crystal & system & method & remark & ν̃_harm [cm^-1] \\
\hline
α-cristobalite SiO2(101) with 4.9 single silanols per nm² & band of the bend of OH bonded to Si (mixed with the antisymmetric Si-O stretch of O bonded to two Si; the higher in wavenumber of 2 such; one mode per cell) at the reacting site after the step O-SiMe3* + SiH(NMe2)3 → O-SiH(NMe2)2* + SiMe3(NMe2) (earlier: SiMe3(NMe2) binds at O-H and loses NMe2 as HNMe2), 1.6 nm² cell & rev-vdW-DF2 & such values missed their lab check in r2SCAN+rVV10; the product may have lower forms & 1056 \\